[PBE] TiSi in Cmmm, (010) surface, 4.1 Å film (remark: doubtful: it includes the strain energy of another functional's geometry): E_surf = 1.03 J/m2